When a (0001)-oriented Sn₂Te₃ surface in R3̄m is calculated with PBEsol, the surface formation energy is 0.1 J/m².
When La₃Y₂Ga₃O₁₂ in Ia3̄d is calculated with r2SCAN, the ΔE_f is -3.2 eV/atom.
We ran r2SCAN on the (010) surface of TiGeSi in Cmcm (remark: on (010), next to Ge and Ti) and found that its kinetic barrier to dissociative adsorption of H₂ gas with the r2SCAN meta-GGA is 0.85 eV, its transition-state energy E_TS for dissociative adsorption of H₂ (r²SCAN) is 0.85 eV and its r2SCAN energy of H₂ fragments coadsorbed on neighboring sites is 0.70 eV.
We ran r2SCAN on Li₄CaSi₂S₂ in P3̄m1 and found that its modulus of rigidity is 41 GPa and its E-modulus is 97 GPa.
When LiNd₃CuHf(SO₄)₄(TeO₃)₄ in P1 is calculated with r2SCAN+U, the atomic volume is 14 A^3/atom.
When Ir19Al16Si26 in I4/mmm is calculated with r2SCAN, the modulus of rigidity is 68 GPa and the E-modulus is 182 GPa.
We ran r2SCAN, against HSE06's band edges on the point defect Ruᵢ in SrNdAlGeO₆ in P4/n (remark: 4f levels left out) and found that its depth of the donor charge transition level from the CBM is 2.38 eV and its distance of the deepest charge transition level from the closer band edge is 2.38 eV.
We ran r2SCAN+U on Sr₈Ti₇O₂₀(O₂)₂ in P1̄ and found that its magnetization M is 0.0 μB per atom.
When MgIrAl2 in Fm-3m is calculated with r2SCAN+rVV10, the magnetization M is 0.0 μB per atom.
When a (101)-oriented KPtSn surface in Pnma is calculated with r2SCAN, the r2SCAN E_ads(CO₂, molecular) is -1.42 eV.
When CsAgHfTeS₂ in P2₁/m is calculated with r2SCAN, the ΔE_f is -1.3 eV/atom.
We ran r2SCAN on a (110)-oriented CuGe₂N₃ surface in Cmc2₁ and found that its valence band maximum below the vacuum level is 4.7 eV.
When the (0001) surface of Ba2PdPt in P-3m1 is calculated with r2SCAN, the surface formation energy is 0.7 J/m².
When CoRhGe₂ in P2₁/m is calculated with r2SCAN, the largest atom-resolved magnetic moment is 1.09 Bohr magnetons, the spontaneous magnetization is 0.00 T, the magnitude of the spin polarisation P at the Fermi energy is 0.00 % and the min(E_non-FM) − E_FM is -72 meV per magnetic atom.
We ran r2SCAN on ordered MgSe₀.₅S₀.₅ in P4/mmm and found that its theoretical density is 3.49 g/cm³, its formation energy with respect to competing phases is 21 meV atom⁻¹ and its cohesive energy is 3.78 eV/atom.
When SrLaY₂NiBi₃S in R3m is calculated with r2SCAN+rVV10, the B_0 is 59 GPa.
When VMn₅Sn₁₀Sb₂ in F222 is calculated with r2SCAN+rVV10, the magnetization M is 0.2 μB per atom.
We ran BEEF-vdW on interstitial O in Ti3Os5Ge2 in R-3m and found that its total magnetic moment of the cell with one extra O atom relative to the pristine cell is 0.00 Bohr magnetons.
We ran r2SCAN on a (101̄4)-oriented ScNbFeAl₃ surface in R3̄m and found that its surface formation energy is 1.8 J/m².
When Hg3O(AsO4) in P21/c is calculated with r2SCAN, the modulus of rigidity is 16 GPa and the E-modulus is 43 GPa.
We ran r2SCAN on CaRu2Ge2 in Fddd and found that its atomic volume is 19 A^3/atom.
When the point defect Cuᵢ in Sc₄Hf₃O₁₂ in P1 is calculated with the study of a defect (r2SCAN, against HSE06's band edges), the ΔE_f of the defect at midgap under optimal growth conditions for its formation is 2.83 eV and the interstitial incorporation energy of copper from its elemental phase, with the Fermi level at the centre of the band gap is 2.83 eV.
When a (010)-oriented Pd₄AsS₇ surface in P2₁ (slab: large) is calculated with r2SCAN, the r²SCAN adsorption energy of H is -0.19 eV, the r²SCAN adsorption energy of S is 0.48 eV and the r2SCAN adsorption energy of H relative to that of S is -0.67 eV.
We ran r2SCAN, with faces that a learned potential relaxed and DFT didn't on GdScS₃ in Pnma and found that its energy of formation of a 5 nm nanocrystal based on surface slabs optimised with an ML potential instead of DFT is -2.100 eV/atom.